crystal, space group, system, theory, remark, result
tetragonal HfCo2Si2, #139, structure optimized with r2SCAN, PBEsol + Boltzmann transport with a constant mean free path, the same calculation in r2SCAN missed its lab check; a component's sign depends on the scattering that is assumed, "295 K ordinary Hall coeff. (low field, B along a, − for electrons, + for holes) 0.508 ×10⁻¹⁰ m³/C; ordinary part of the weak-field Hall coefficient at 295 K for H//c (RH < 0 if electron-like) -0.555 ×10⁻¹⁰ m³/C; orientation-averaged normal Hall coefficient at 295 K (low field, negative for n-type conduction) 0.154 ×10⁻¹⁰ m³/C"
bare Co(0001), -, "reaction BuPO3H2 → O2P(OH)Bu* + H* (by O-H scission; BuPO3H2 = butylphosphonic acid), 1.47 nm² cell", rev-vdW-DF2//r2SCAN+rVV10, r2SCAN+rVV10 missed its lab check on barriers, ΔE‡ (from the adsorbed state) 0.32 eV; transition-state energy referenced to the reactants at infinite separation -0.93 eV
Mo-substituted orthorhombic Pca2_1 HfO2 (Mo on 12.5% of cation sites) compensated by vacancies on 6.25% of cation sites, -, "0 GPa, one Hf26Mo4O64 quasirandom supercell, spatially uniform +P to −P switching, tetragonal pathway", r2SCAN+rVV10, not checked against measurements; the tetragonal structure is distorted, "activation barrier for ferroelectric switching 86.9 meV per formula unit; energy of the switched state referenced to the as-built state, dopants staying on the same sites 44.8 meV per formula unit; Ps along c (ΔP/2) 41.5 μC/cm²"
Mn at the coincidence interface of Ru(0001) with O-terminated α-quartz SiO2(0001), -, "one solute atom per 0.82 nm², matched at 13:4 surface cells, rotated by 13.9°, SiO2 strained by -0.9% and -0.9%", DFT-r2SCAN, "not checked against measurements; an idealized interface, with no sites tried inside the SiO2", "impurity segregation energy from substitutional solution in bulk ruthenium, energetically most favourable site (negative if bound) -1.59 eV"